ordered Ga$_{0.625}$Al$_{0.375}$N (P3m1, trigonal) / PBE / heat of formation -0.78 eV atom⁻¹
RbScTiO$_{4}$ (I4mm, tetragonal) / PBEsol (remark: without LO-TO splitting) / highest Γ-point phonon frequency 882 1/cm
NiAl$_{5}$ (C2/m, monoclinic) / PBE / length of lattice vector a 14.12 angstrom / unit-cell edge length b 2.850 angstrom / c-axis lattice parameter 4.733 angstrom / volumetric mass density 3.577 g/cm3 / average nearest-neighbor distance 2.665 angstrom / interaxial angle β in the conventional cell 109.3 degrees
AlInO$_{3}$ (R3c, rhombohedral) / HSE03 / computed E$_{g}$^dir 3.818 eV